Formula	Symmetry	Theory	Formation energy [eV per atom]
lithium strontium germanide Li2SrGe2	No. 139	PBEsol	-0.47
YBiO2Br2	No. 99	r2SCAN	-2.23